Computed values

- VZn2CdGa3 (space group C2/m): r²SCAN DOS within ~0.4 eV of EF 0.306 states/eV per atom, G_VRH 56.75 GPa, Hill-averaged Young's modulus 142.6 GPa, VRH Poisson's ratio 0.257, vL (polycrystal) 4.913 km s⁻¹, polycrystalline shear wave velocity 2.811 km s⁻¹
- MgAu2Sn (space group P4/mmm): GGA-PBEsol DOS within ~0.4 eV of EF 0.326 states/eV per atom
- IrAl3 (space group P63/mmc): WC DOS within ~0.4 eV of EF 0.230 states/eV per atom
- ordered Ta₀.₁₈₇₅Nb₀.₈₁₂₅ (space group Amm2, No. 38), neutral Nb_Ta defect (next to 6 Nb and 2 Ta), 32-atom supercell: r2SCAN+SOC DOS within ~0.4 eV of EF 1.357 states/eV per atom
- La2Sc (space group R32), Sr substituting for La (next to 6 La and 6 Sc), 1 in 16: r²SCAN DOS within ~0.4 eV of EF 1.513 states/eV per atom
- NbNiGe (space group I4/mmm, No. 139), Sb_Ge defect, 1/10 substitution: r2SCAN+SOC DOS within ~0.4 eV of EF 0.618 states/eV per atom
- h-gallium telluride, Fe_Te defect, 1/16 substitution: rVV10 (remark: doubtful: the moment doesn't fit the electron count, so bands are partly filled on this k-mesh) DOS within ~0.4 eV of EF 0.180 states/eV per atom, spin polarization P close to the Fermi level -26.87 %, M_tot per cell 2.476 μ_B, largest atomic spin magnetic moment 2.698 μ_B
- Fe₅Ni₆Si (space group C2/m, No. 12), neutral V_Ni defect (next to 7 Fe, 4 Ni and 1 Si), 24-atom supercell: BEEF-vdW DOS within ~0.4 eV of EF 0.820 states/eV per atom, spin polarization P close to the Fermi level -41.90 %, M_tot per cell 30.45 μ_B, largest atomic spin magnetic moment 2.560 μ_B